We ran DFT (PBEsol) on AlB2-type tantalum diboride (P6/mmm) and found that its ρ(300 K) is 9.5 μΩ cm. As measured, it has a resistivity of 37.4 μΩ cm (293 K). When ordered Sc₀.₅Al₀.₅N (P4/mmm) ((001)-plane biaxial strain: +1.6%, cell clamped out of plane) is calculated with DFT (PBEsol) (remark: without LO-TO splitting), the highest phonon wavenumber at q = 0 (without LO–TO splitting) is 619 cm-1. We ran PBEsol+SOC on blue gold (AuIn₂) (+1.6% [111] uniaxial strain, lateral dimensions fixed) (remark: without LO-TO splitting) and found that its highest phonon wavenumber at q = 0 (without LO–TO splitting) is 119 cm-1. We ran DFT (PBEsol) on PtRh3 (Cmmm) and found that its electron-phonon coupling constant λ is 0.396 and its electronic mean free path at T = 300 K is 6.502 nm. We ran rVV10 on In₄TeSe₂S (Cm) and found that its lowest Γ-point phonon frequency excluding acoustic modes (imaginary reported as negative) is 37.02 cm-1. When Ba₂TaSnO₆ (P4/mmm) (pressure: 4 GPa) is calculated with r²SCAN-L, the DOS within ~0.2 eV of EF is 0.142 states/eV per atom. When MgZn₃S₂Se₂ (R3m) (-1% axial strain in the [0001] direction) is calculated with DFT (r2SCAN), the atomic volume is 21.8 A^3/atom. We ran DFT (r2SCAN) on TiCu3 (I4/mmm) (on the lattice of TiAl3) and found that its mean nearest-neighbour distance is 2.703 angstrom and its average distance from the Cu site to its 12 nearest neighbors is 2.815 angstrom. When Cd₂Sn₃O₈ (C2/m) is calculated with vdW-DF2 (remark: doubtful), the hole effective mass (harmonic mean over directions) is 2.016 mₑ. When Ag₃AuSn₂ (P3̄m1) (constrained to the Pd₃AuSn₂ lattice) is calculated with DFT (PBEsol), the DOS within ~0.2 eV of EF is 0.339 states/eV per atom, the direction-averaged Drude plasma frequency is 6.994 eV, the ab-plane unscreened plasma frequency is 6.858 eV, the ωp ∥ c is 7.258 eV, the direction-averaged ρλ is 10.25 10⁻¹⁶ Ω m² and the bulk resistivity × MFP, basal plane is 10.68 10⁻¹⁶ Ω m². When PtCuGa₄ (P4/mmm) is calculated with rev-vdW-DF2, the DOS within ~0.2 eV of EF is 0.315 states/eV per atom. We ran OFR2 on AlSiS (R3̄m) and found that its calculated Eg is 1.00 eV.